Simulation summary

- ScAgIn2 [Fm-3m]: HSE03 theoretical band gap 0.0 eV